Calculated properties

AlGa2Zr (Fm-3m, No. 225), on the lattice of ZrCu2Al
functional: SevenNet-l3i5 (machine-learned potential)
elastic constant C11: 123.1 GPa
elastic constant C12: 239.3 GPa
elastic constant C44: 8.38 GPa